Calculated properties

Formula, Space group, Case, Method, Computed smallest direct gap [eV]
InGaB2As4, Cm, at 10 GPa, r2SCAN-L, 0.421